DFT results

* MoNb5N6 (P-6m2): DFT (PBEsol) (remark: without LO-TO splitting) maximum zone-center phonon frequency (no LO-TO splitting) 662 cm^-1